DFT results

transition-state theory on rev-vdW-DF2//r²SCAN+rVV10 run on bare Ru(0001) slab, bis(cyclopentadienyl)ruthenium adsorbed on a full inhibitor layer of butanal (bound by butanal → C4H7O* + ½ H2; 3.8 per nm²), 1.57 nm² cell, gas at 10 Pa (remark: not checked against measurements; with estimated vibrations) finished: log10 θeq of the intact molecule at 250 °C, neglecting reactions = -7.3
transition-state theory on r²SCAN+rVV10 run on amorphous Si3N4, surface groups: 4.3 NH2/nm² + 4.3 NH/nm², MoO2Cl2 adsorbed on a full inhibitor layer of methanesulfonic acid (bound by MeSO3H + NH2* → CH3SO3* + NH3; 3.4 per nm²), 1.16 nm² cell, gas at 10 Pa (remark: not checked against measurements; one patch of a glass that a learned potential made; the slab has a lower form; with estimated vibrations) finished: log10 θeq of the intact molecule at 400 °C, neglecting reactions = -7.6
transition-state theory on r²SCAN+rVV10 run on clean TiN(100) surface, (1-ethyl-1,4-cyclohexadiene)(ethylbenzene)ruthenium adsorbed on a full inhibitor layer of acetic acid (bound by AcOH → C2H3O2* + ½ H2; 5.6 per nm²), less one molecule per cell,, 1.78 nm² cell, gas at 10 Pa (remark: not checked against measurements; with estimated vibrations) finished: log10 θeq of the intact molecule at 250 °C, neglecting reactions = -5.0
transition-state theory on optB88-vdW//r²SCAN+rVV10 run on bare Cu(111), tetrakis(dimethylamido)hafnium adsorbed on a full inhibitor layer of acetic acid (bound by AcOH → C2H3O2* + ½ H2; 6.7 per nm²), less one molecule per cell,, 1.48 nm² cell, gas at 10 Pa (remark: not checked against measurements; with estimated vibrations) finished: log10 θeq of the intact molecule at 250 °C, neglecting reactions = -6.7